Simulation summary

When a neutral vacant tantalum site (next to 1 Al, 12 Cr and 3 Ta) in trigonal AlCr7Ta3V [P3m1] (36-site supercell) is calculated with LDA, the electronic density of states near the Fermi level (within about 0.4 eV) is 0.958 states/eV per atom.